Calculated properties

DFT-r2SCAN gives Cs2 F6 Fe1 Rb1 (#225) a formation energy of -2.94 eV atom⁻¹.

DFT-HSE06 gives a Rb atom occupying a Sr lattice site (RbSr) (10-fold site) in O5 Sr3 Ti1 (#140) (1 in 12) (remark: doubtful: it includes the strain energy of another functional's geometry) a substitution energy of 4.05 eV.

r2SCAN+rVV10 gives a two-dimensional crystal of Mo1 S1 Se1 (#58) (2 layers) an EA of 4.07 eV.

DFT-HSE06 predicts that a (110)-oriented Cr4 W1 surface (#87) (9.2 Å film) has a density of electronic states g(E) within roughly 0.2 eV on either side of the Fermi level of 0.522 states/eV per atom.